formula  symmetry  theory  result
Li10PbSi2O10  C2/m, monoclinic  r²SCAN + SOC  energy separation of the spin-split valence bands 0.00 meV; valence-band spin-splitting coefficient α 0.00 eV Å; spin splitting of the conduction band 0.00 meV; SOC-induced spin-splitting parameter α (conduction band) 0.00 eV Å
Ge3Te2Se  C2/m, monoclinic  r²SCAN + SOC  energy separation of the spin-split valence bands 0.00 meV; valence-band spin-splitting coefficient α 0.00 eV Å; spin splitting of the conduction band 0.00 meV; SOC-induced spin-splitting parameter α (conduction band) 0.00 eV Å
K3PaTa2O9  P-3m1, trigonal  r²SCAN + SOC  energy separation of the spin-split valence bands 0.00 meV; valence-band spin-splitting coefficient α 0.00 eV Å; spin splitting of the conduction band 0.00 meV; SOC-induced spin-splitting parameter α (conduction band) 0.00 eV Å
C9H10ClNO3S  P-1, triclinic  r²SCAN + SOC  energy separation of the spin-split valence bands 0.00 meV; valence-band spin-splitting coefficient α 0.00 eV Å; spin splitting of the conduction band 0.00 meV; SOC-induced spin-splitting parameter α (conduction band) 0.00 eV Å
Tl3AsSe4  Pnma, orthorhombic  r²SCAN + SOC  energy separation of the spin-split valence bands 0.00 meV; valence-band spin-splitting coefficient α 0.00 eV Å; spin splitting of the conduction band 0.00 meV; SOC-induced spin-splitting parameter α (conduction band) 0.00 eV Å
C12H10Cl2N6S2Zn  C2/c, monoclinic  r²SCAN + SOC  energy separation of the spin-split valence bands 0.00 meV; valence-band spin-splitting coefficient α 0.00 eV Å; spin splitting of the conduction band 0.00 meV; SOC-induced spin-splitting parameter α (conduction band) 0.00 eV Å
Fr2PoBr2Cl4  I4/mmm, tetragonal  r²SCAN + SOC  energy separation of the spin-split valence bands 0.00 meV; valence-band spin-splitting coefficient α 0.00 eV Å; spin splitting of the conduction band 0.00 meV; SOC-induced spin-splitting parameter α (conduction band) 0.00 eV Å
LiPN2  P43212  r²SCAN + SOC  energy separation of the spin-split valence bands 0.00 meV; spin splitting of the conduction band 12 meV
Sr2SF2  P-3m1, trigonal  r²SCAN + SOC  energy separation of the spin-split valence bands 0.00 meV; valence-band spin-splitting coefficient α 0.00 eV Å; spin splitting of the conduction band 0.00 meV; SOC-induced spin-splitting parameter α (conduction band) 0.00 eV Å
K2Ni(C4O2S2)2·2H2O  P21/c, monoclinic  r²SCAN + SOC  energy separation of the spin-split valence bands 0.00 meV; valence-band spin-splitting coefficient α 0.00 eV Å; spin splitting of the conduction band 0.00 meV; SOC-induced spin-splitting parameter α (conduction band) 0.00 eV Å
Ba3Ge4P6  P21/m  r²SCAN + SOC  energy separation of the spin-split valence bands 0.00 meV; valence-band spin-splitting coefficient α 0.00 eV Å; spin splitting of the conduction band 0.00 meV; SOC-induced spin-splitting parameter α (conduction band) 0.00 eV Å
K4Y3BiO8  R-3m, rhombohedral  r²SCAN + SOC  energy separation of the spin-split valence bands 0.00 meV; valence-band spin-splitting coefficient α 0.00 eV Å; spin splitting of the conduction band 0.00 meV; SOC-induced spin-splitting parameter α (conduction band) 0.00 eV Å
Na2Li2ZrSe4  C2/m, monoclinic  r²SCAN + SOC  energy separation of the spin-split valence bands 0.00 meV; valence-band spin-splitting coefficient α 0.00 eV Å; spin splitting of the conduction band 0.00 meV; SOC-induced spin-splitting parameter α (conduction band) 0.00 eV Å
Sr10O(PO4)6  P3, trigonal  r²SCAN + SOC  energy separation of the spin-split valence bands 1 meV; spin splitting of the conduction band 0.00 meV
Cs2Li14Pb3O14  Immm  r²SCAN + SOC  energy separation of the spin-split valence bands 0.00 meV; valence-band spin-splitting coefficient α 0.00 eV Å; spin splitting of the conduction band 0.00 meV; SOC-induced spin-splitting parameter α (conduction band) 0.00 eV Å
LiIn3F6  Fm-3m  r²SCAN + SOC  energy separation of the spin-split valence bands 0.00 meV; valence-band spin-splitting coefficient α 0.00 eV Å; spin splitting of the conduction band 0.00 meV; SOC-induced spin-splitting parameter α (conduction band) 0.00 eV Å
Ca2PbHfO6  P21/c, monoclinic  r²SCAN + SOC  energy separation of the spin-split valence bands 0.00 meV; valence-band spin-splitting coefficient α 0.00 eV Å; spin splitting of the conduction band 0.00 meV; SOC-induced spin-splitting parameter α (conduction band) 0.00 eV Å
C8H16N4S2  P-1, triclinic  r²SCAN + SOC  energy separation of the spin-split valence bands 0.00 meV; valence-band spin-splitting coefficient α 0.00 eV Å; spin splitting of the conduction band 0.00 meV; SOC-induced spin-splitting parameter α (conduction band) 0.00 eV Å
Mg3PN  R-3c, rhombohedral  r²SCAN + SOC  energy separation of the spin-split valence bands 0.00 meV; valence-band spin-splitting coefficient α 0.00 eV Å; spin splitting of the conduction band 0.00 meV; SOC-induced spin-splitting parameter α (conduction band) 0.00 eV Å
CdHCl3  P21/m  r²SCAN + SOC  energy separation of the spin-split valence bands 0.00 meV; valence-band spin-splitting coefficient α 0.00 eV Å; spin splitting of the conduction band 0.00 meV; SOC-induced spin-splitting parameter α (conduction band) 0.00 eV Å
C12H15Br3  P-1, triclinic  r²SCAN + SOC  energy separation of the spin-split valence bands 0.00 meV; valence-band spin-splitting coefficient α 0.00 eV Å; spin splitting of the conduction band 0.00 meV; SOC-induced spin-splitting parameter α (conduction band) 0.00 eV Å
C16H16O2S  P-1, triclinic  r²SCAN + SOC  energy separation of the spin-split valence bands 0.00 meV; valence-band spin-splitting coefficient α 0.00 eV Å; spin splitting of the conduction band 0.00 meV; SOC-induced spin-splitting parameter α (conduction band) 0.00 eV Å
In4IBrCl2  P2/m, monoclinic  r²SCAN + SOC  energy separation of the spin-split valence bands 0.00 meV; valence-band spin-splitting coefficient α 0.00 eV Å; spin splitting of the conduction band 0.00 meV; SOC-induced spin-splitting parameter α (conduction band) 0.00 eV Å
Ba3(BO3)Br3  P-1  r²SCAN + SOC  energy separation of the spin-split valence bands 0.00 meV; valence-band spin-splitting coefficient α 0.00 eV Å; spin splitting of the conduction band 0.00 meV; SOC-induced spin-splitting parameter α (conduction band) 0.00 eV Å
Na2Nb2O5Cl2  I4/mmm, tetragonal  r²SCAN + SOC  energy separation of the spin-split valence bands 0.00 meV; valence-band spin-splitting coefficient α 0.00 eV Å; spin splitting of the conduction band 0.00 meV; SOC-induced spin-splitting parameter α (conduction band) 0.00 eV Å
K2NbOF5  I4, tetragonal  r²SCAN + SOC  energy separation of the spin-split valence bands 2 meV; spin splitting of the conduction band 0.00 meV
Tl2Ca2US6  C2/m  r²SCAN + SOC  energy separation of the spin-split valence bands 0.00 meV; valence-band spin-splitting coefficient α 0.00 eV Å; spin splitting of the conduction band 0.00 meV; SOC-induced spin-splitting parameter α (conduction band) 0.00 eV Å
In3Ga5O12  Ia-3d  r²SCAN + SOC  energy separation of the spin-split valence bands 0.00 meV; valence-band spin-splitting coefficient α 0.00 eV Å; spin splitting of the conduction band 0.00 meV; SOC-induced spin-splitting parameter α (conduction band) 0.00 eV Å
CsGe2Cl5  I4/mcm, tetragonal  r²SCAN + SOC  energy separation of the spin-split valence bands 0.00 meV; valence-band spin-splitting coefficient α 0.00 eV Å; spin splitting of the conduction band 0.00 meV; SOC-induced spin-splitting parameter α (conduction band) 0.00 eV Å
strontium carbonate  P21/m, monoclinic  r²SCAN + SOC  energy separation of the spin-split valence bands 0.00 meV; valence-band spin-splitting coefficient α 0.00 eV Å; spin splitting of the conduction band 0.00 meV; SOC-induced spin-splitting parameter α (conduction band) 0.00 eV Å
SrSnTe2  P4/mmm, tetragonal  r²SCAN + SOC  energy separation of the spin-split valence bands 0.00 meV; valence-band spin-splitting coefficient α 0.00 eV Å; conduction-band split-off energy 0.43 eV; spin splitting of the conduction band 0.00 meV; SOC-induced spin-splitting parameter α (conduction band) 0.00 eV Å
Li2YNpO6  R-3, rhombohedral  r²SCAN + SOC  energy separation of the spin-split valence bands 0.00 meV; valence-band spin-splitting coefficient α 0.00 eV Å; spin splitting of the conduction band 0.00 meV; SOC-induced spin-splitting parameter α (conduction band) 0.00 eV Å